{"compound": "NaCu2NbS4", "space_group": "Ama2", "method": "r2SCAN meta-GGA", "ion-clamped dielectric constant": 4.80, "refractive index n": 2.19, "double refraction": 0.305, "below-bandgap Fresnel reflectance": 0.139, "αe [Å³ per formula unit]": 25.5, "max. polar LO freq. [1/cm]": 471}
{"compound": "AgCO2 (silver oxalate)", "space_group": "P21/c", "method": "HSE06 hybrid DFT", "ion-clamped dielectric constant": 3.45, "refractive index n": 1.86, "double refraction": 0.213, "below-bandgap Fresnel reflectance": 0.090, "αe [Å³ per formula unit]": 5.22}
{"compound": "CuMg2O6Te", "space_group": "P1", "method": "HSE06 hybrid DFT", "ion-clamped dielectric constant": 3.67, "refractive index n": 1.92, "double refraction": 0.087, "below-bandgap Fresnel reflectance": 0.099, "αe [Å³ per formula unit]": 12.0}
{"compound": "AgMn3(H2AsO4)(AsO4)2", "space_group": "C2/c", "method": "r2SCAN+U and HSE06", "ion-clamped dielectric constant": 3.28, "ionic dielectric constant": 12.8, "refractive index n": 1.81, "double refraction": 0.032, "below-bandgap Fresnel reflectance": 0.083, "αe [Å³ per formula unit]": 25.7}
{"compound": "Cu3NbO4", "space_group": "I-42m", "method": "HSE06 hybrid DFT", "ion-clamped dielectric constant": 5.45, "refractive index n": 2.34, "double refraction": 0.018, "below-bandgap Fresnel reflectance": 0.160, "αe [Å³ per formula unit]": 14.1}
{"compound": "As5Co5V4", "space_group": "I-4", "method": "HSE06 hybrid DFT", "ion-clamped dielectric constant": 20.4, "refractive index n": 4.51, "double refraction": 0.001, "below-bandgap Fresnel reflectance": 0.406, "αe [Å³ per formula unit]": 41.4}
{"compound": "AgCrS2 (silver chromium disulfide)", "space_group": "R3m", "method": "HSE06 hybrid DFT", "ion-clamped dielectric constant": 8.18, "refractive index n": 2.86, "double refraction": 0.039, "below-bandgap Fresnel reflectance": 0.232, "αe [Å³ per formula unit]": 12.3}
{"compound": "AgAl3As2Te2", "space_group": "P-4m2", "method": "r2SCAN and r2SCAN+rVV10", "ion-clamped dielectric constant": 8.00, "ionic dielectric constant": 1.80, "refractive index n": 2.83, "double refraction": 0.072, "below-bandgap Fresnel reflectance": 0.228, "αe [Å³ per formula unit]": 35.1}